Calculated properties

r2SCAN gives Ba₄Sr₃Zn [P4/mmm, tetragonal] a log moment slope with log volume of 0.01 and a hydrostatic bulk modulus of 12.1 GPa.
r2SCAN gives NiPd₅Zn₆ [Cmmm, orthorhombic] a nearest neighbours (Ni–Zn) of 2.57 Å and a nearest neighbours (Pd–Zn) of 2.57 Å.